Calculations on Tc_Al in 2H-AlN (charge -2, spin 2, about Cs symmetry, nucleus: Al with 4 N at 1.81 to 1.92 Å, 3.27 Å from the atom with the most spin, mean of 2 alike) with HSE06 hybrid DFT yield a ²⁷Al CQ of -6.95 MHz, an EFG asymmetry (Vxx − Vyy)/Vzz of 0.28, a Voronoi spin population of the atom of 0.021 electrons, a l = 0 projected spin population in the atom's PAW sphere of 0.001 electrons, a net p-electron spin within the atom's projector augmented-wave sphere of 0.002 electrons and an integrated d spin density inside the atomic PAW sphere of 0.004 electrons.